Calculated properties

1. Hf2TaSn2Se10 (#12), freestanding sheet, 1 layer: r2SCAN+D3(BJ) computed band gap 0.00 eV
2. Fe7InC2 (#225): BEEF-vdW computed band gap 0.00 eV
3. NiV2F12 (P-1), sheet, 2 layers: HSE06 computed band gap 3.30 eV
4. Ca2PtP, (010)-oriented slab, about 9 Å thick (on the ordered crystal's own axes), with Ba for the outermost Ca: LDA computed band gap 0.00 eV
5. LuAlHF5 (#107): HSE06 (remark: doubtful: two programs disagree under PBEsol) computed band gap 8.13 eV
6. Nb2CN (P63/mmc), (11-20) surface, 4.7 Å film: r2SCAN computed band gap 0.00 eV
7. Sr2Cu2Zn (#12): r2SCAN computed band gap 0.00 eV
8. YbAuSb (10-10) (#186), 4.0 Å film: r2SCAN+D4+SOC computed band gap 0.00 eV
9. MgZn6Ga2 (010) (#71), 14.9 Å film: BLYP computed band gap 0.00 eV
10. La2PtAs2 (10-10) (#194), 7.5 Å film: GAM computed band gap 0.00 eV
11. In2AlN3 (10-10) (#164), 8.2 Å film: r2SCAN computed band gap 0.00 eV
12. Hf4NbN5 (#87): GAM computed band gap 0.00 eV
13. BaRh2Cd (Pmmn): PBEsol computed band gap 0.00 eV
14. La4RhPd (#124): r2SCAN+SOC computed band gap 0.00 eV
15. Ta5Mo4Ni (#123): vdW-DF-cx computed band gap 0.00 eV
16. TiNiAl5 (#8): rev-vdW-DF2 computed band gap 0.00 eV